Calculated properties

According to DSH, CsNa2CuO2 (I4/mmm) has a calculated Eg (direct) of 5.196 eV. At the N12 level, wurtzite-kesterite SnZnAg₂S₄ (+0.75% biaxial strain in the (001) plane) shows a calculated Eg (direct) of 0.989 eV.